Simulation summary

HISS run on ScHfPt (space group Pnma, orthorhombic), Pt-site Ni, 1 in every 8 substituted finished: density of states within about 0.4 eV of the Fermi level = 0.379 states/eV per atom